crystal; space group; system; theory; frequency at 50% cumulative lattice thermal conductivity [1/cm]; frequency at 90% cumulative lattice thermal conductivity [1/cm]
AuCN; P6mm; at 300 K; r²SCAN+rVV10; 136; 190
monoclinic lanthanum orthotantalate; P2/c, no. 13; temperature: 600 K; r²SCAN; 63; 367
AgTa3O8; Ibam; at 300 K; r²SCAN; 104; 523
triclinic Fe(SeO₄)F; P1̄, no. 2; temperature: 300 K; r²SCAN+U; 59; 233
tetragonal CaMg₆ZnO₈; P4/mmm, no. 123; temperature: 300 K; r²SCAN; 71; 301
LaSe2; P21/c; at 300 K; r²SCAN+rVV10; 49; 123
monoclinic InRuO₄; P2/c, no. 13; temperature: 600 K; r²SCAN; 74; 203
wurtz-stannite AgCd₂GaSe₄; -; temperature: 300 K; r²SCAN+rVV10; 21; 76
trigonal YAlWO₆; P3̄1c, no. 163; temperature: 600 K; r²SCAN; 69; 196
orthorhombic SrAu₂P₄; Fddd, no. 70; temperature: 600 K; r²SCAN; 78; 227
tetragonal La₂CuZnAs₂O₂; P4̄m2, no. 115; temperature: 300 K; r²SCAN; 60; 361
monoclinic Sr₆SeS₅; C2/m, no. 12; temperature: 600 K; r²SCAN+rVV10; 53; 116